polar orthorhombic (Pca21) Hf0.5Zr0.5O2 with Ti on 6.25% of the cation sites, clamped to the polar phase's (111) plane at -1% biaxial strain, in its own lowest orientation, one quasi-random Hf15Zr15Ti2O64 cell / DFT (LDA) (remark: not checked against measurements) / film energy relative to the polar orthorhombic phase (Pca2_1) film 0.0 meV per formula unit
non-polar orthorhombic (Pbcn) HfO2 with Ti on 6.25% of the cation sites, clamped to the polar phase's (111) plane at +3% biaxial strain, in its own lowest orientation, one quasi-random Hf30Ti2O64 cell / DFT (LDA) (remark: not checked against measurements) / film energy relative to the polar orthorhombic phase (Pca2_1) film 56.4 meV per formula unit
Pbcn-phase HfO₂, polar-phase (001) in-plane lattice, ε_∥ = +2%, this phase in its lowest-energy epitaxial orientation / RPA@r²SCAN on r²SCAN+rVV10 geometries (remark: not checked against measurements) / film energy relative to the polar orthorhombic phase (Pca2_1) film 114.2 meV per formula unit
Ca-doped monoclinic HfO₂ (P21/c) with Ca on 3.12% of cation sites and charge-compensating vacancies on 1.56% of O sites, in-plane lattice fixed to the polar phase's (001) plane at -1% biaxial strain, most stable orientation of this phase, one Hf₃₁CaO₆₃ special quasirandom structure / DFT (r2SCAN) (remark: not checked against measurements) / film energy relative to the polar orthorhombic phase (Pca2_1) film -43.9 meV per formula unit